## YAgOS (#166), on the lattice of YAgOSe
MACE-MPA-0 (machine-learned potential) results
lowest optical phonon at the zone centre (negative if imaginary): 60.26 cm⁻¹